Simulation summary

## clean Cu(111) + 1.5 N/nm², recoil ejection of N from the surface, outward normal impulse on an outermost nitrogen atom bound to the surface via 3 copper neighbors, recoil energy 3.786 eV, one trajectory in a 0.66 nm² simulation cell at 0 K
r2SCAN molecular dynamics results
force pulling the N back (at 7.93 fs): 3.57 eV/Å
force pulling the N back (at 18.96 fs): 1.78 eV/Å
force pulling the N back (at 34.93 fs): 0.61 eV/Å
force pulling the N back (at 54.58 fs): 0.27 eV/Å
force pulling the N back (at 82.65 fs): 0.10 eV/Å